Computed values

| crystal | case | theory | remark | shortest bond from adsorbate O to surface Ir [Å] | O-H bond length within the adsorbate [Å] |
|---|---|---|---|---|---|
| OH adsorbed on a (111) iridium surface already carrying 3.1 acetylacetonate groups per square nanometer | 1.61 nm² cell, acac: acetylacetonate | rev-vdW-DF2 | the layer rearranges into a lower form than its reference; an adsorbed state may be short-lived; the layer has a lower arrangement that the search missed; the search may have missed a lower arrangement of the layer | 1.98 | 0.99 |